Ta2W4Ga7B in C2 by DFT-r2SCAN (remark: doubtful: the cell and its end members may not have kept one structure) -> enthalpy of mixing ΔH$_{mix}$ from the Immm end members TaW$_{2}$B$_{4}$ and TaW$_{2}$Ga$_{4}$ 196.1 meV atom⁻¹
Ta2W4Ga5B3 in C2 by DFT-r2SCAN (remark: doubtful: the cell and its end members may not have kept one structure) -> enthalpy of mixing ΔH$_{mix}$ from the Immm end members TaW$_{2}$B$_{4}$ and TaW$_{2}$Ga$_{4}$ 265.4 meV atom⁻¹